Simulation summary

rev-vdW-DF2 run on H adatom on the mixed Al/Ni-terminated NiAl(110) surface, 1.4 H atoms/nm², most stable site finished: height of H above the clean surface's top atoms = 0.80 Å, distance from H to the nearest Ni = 1.69 Å, distance from H to the nearest Al = 2.01 Å, Bader charge of H = -0.40 e
rev-vdW-DF2 run on H adatom on the mixed Co/Si-terminated CoSi(100) surface, 1.3 H atoms/nm², most stable site finished: height of H above the clean surface's top atoms = 1.21 Å, distance from H to the nearest Co = 1.64 Å, distance from H to the nearest Si = 1.72 Å, Bader charge of H = -0.44 e
rev-vdW-DF2 run on interstitial hydrogen impurity just beneath the (110) face of molybdenum, the most weakly bound atom of an adsorbed layer of 10.7 H atoms/nm² (6 per cell), with the others left on the surface, most stable site 2.15 to 4.3 Å deep finished: height of H above the clean surface's top atoms = -3.23 Å, distance from H to the nearest Mo = 1.84 Å, distance from H to the nearest other H of the layer = 4.80 Å, Bader charge of H = -0.48 e
rev-vdW-DF2 run on the transition state for diffusion of H into the Si-terminated NiSi2(111) surface, the most weakly bound atom of an adsorbed layer of 9.8 H atoms/nm² (5 per cell), with the others left on the surface, between its most stable site on the surface and that up to 2.58 Å deep finished: height of H above the clean surface's top atoms = -1.29 Å, distance from H to the nearest Ni = 1.50 Å, distance from H to the nearest Si = 1.79 Å, distance from H to the nearest other H of the layer = 2.97 Å, Bader charge of H = -0.41 e
rev-vdW-DF2 run on interstitial hydrogen just below the Ni/Si-terminated (111) surface of NiSi, axes b < a < c, the most weakly bound atom of an adsorbed layer of 10.4 H atoms/nm² (8 per cell), with the others left on the surface, most stable site 2.15 to 4.3 Å deep finished: height of H above the clean surface's top atoms = -3.79 Å, distance from H to the nearest Ni = 1.65 Å, distance from H to the nearest Si = 2.00 Å, distance from H to the nearest other H of the layer = 5.33 Å, Bader charge of H = -0.22 e
rev-vdW-DF2 run on interstitial hydrogen impurity just beneath the (111) face of rhodium, 1.8 H atoms/nm², most stable site up to 2.15 Å deep finished: height of H above the clean surface's top atoms = -0.68 Å, distance from H to the nearest Rh = 1.79 Å, Bader charge of H = -0.08 e
rev-vdW-DF2 run on transition state for diffusion of H into the stepped Ru(10-15) surface, 1.0 H atoms/nm², between its most stable site up to 2.15 Å deep and that 2.15 to 4.3 Å deep finished: height of H above the clean surface's top atoms = -2.52 Å, distance from H to the nearest Ru = 1.68 Å, Bader charge of H = -0.19 e
rev-vdW-DF2 run on subsurface interstitial H under the Al/Sc-terminated Al3Sc(111) surface, 1.1 H atoms/nm², most stable site 2.15 to 4.3 Å deep finished: height of H above the clean surface's top atoms = -3.71 Å, distance from H to the nearest Al = 1.82 Å, distance from H to the nearest Sc = 2.05 Å, Bader charge of H = -0.97 e
rev-vdW-DF2 run on subsurface interstitial H under the Ru/Si-terminated CsCl-type RuSi(110) surface, the most weakly bound atom of an adsorbed layer of 9.6 H atoms/nm² (7 per cell), with the others left on the surface, most stable site up to 2.15 Å deep finished: height of H above the clean surface's top atoms = -0.53 Å, distance from H to the nearest Ru = 1.77 Å, distance from H to the nearest Si = 1.92 Å, distance from H to the nearest other H of the layer = 3.25 Å, Bader charge of H = -0.30 e
rev-vdW-DF2 run on interstitial hydrogen just below the Co/Si-terminated (110) surface of CoSi2, 1.2 H atoms/nm², most stable site 2.15 to 4.3 Å deep finished: height of H above the clean surface's top atoms = -3.08 Å, distance from H to the nearest Co = 1.47 Å, Bader charge of H = -0.22 e
rev-vdW-DF2 run on the transition state for diffusion of H into the Si-terminated TaSi2(10-12) surface, 1.0 H atoms/nm², between its most stable site up to 2.15 Å deep and that 2.15 to 4.3 Å deep finished: height of H above the clean surface's top atoms = -2.77 Å, distance from H to the nearest Si = 1.61 Å, distance from H to the nearest Ta = 1.79 Å, Bader charge of H = -0.57 e
rev-vdW-DF2 run on adatom of hydrogen on the (100)-oriented iridium surface, 1.7 H atoms/nm², most stable site (remark: the real surface reconstructs, unlike this one; not fully relaxed) finished: height of H above the clean surface's top atoms = 1.20 Å, distance from H to the nearest Ir = 1.81 Å, Bader charge of H = -0.12 e